Calculated properties

Na2HgSiO4 (space group Pc) by G0W0@HSE06 → least direct gap by G0W0 from HSE06 4.62 eV, excess of the least direct gap over the band gap by G0W0 from HSE06 0.07 eV
CdF$_{4}$K$_{4}$S (space group I4/mmm) by G0W0@HSE06 → least direct gap by G0W0 from HSE06 3.46 eV, excess of the least direct gap over the band gap by G0W0 from HSE06 1.57 eV
F$_{10}$HN$_{3}$O$_{16}$P$_{2}$Zr$_{4}$ (space group P1) by G0W0@HSE06 → least direct gap by G0W0 from HSE06 7.66 eV, excess of the least direct gap over the band gap by G0W0 from HSE06 0.00 eV
Rb$_{3}$S$_{2}$Se (space group P321) by G0W0@HSE06 → least direct gap by G0W0 from HSE06 4.10 eV, excess of the least direct gap over the band gap by G0W0 from HSE06 0.24 eV
F$_{18}$H$_{3}$Li$_{2}$NaTi$_{3}$ (space group P1), start: HSE06 by G0W0@HSE06 → least direct gap by G0W0 from HSE06 9.71 eV, excess of the least direct gap over the band gap by G0W0 from HSE06 0.00 eV